| Crystal | Functional | Remark | Static dielectric constant |
|---|---|---|---|
| amorphous Al93Sr7 oxynitride with 30% N | DFT (r2SCAN) | a learned potential made the glass | 9.148 |
| amorphous Ge31Se69 | DFT (r2SCAN) | a learned potential made the glass | 8.205 |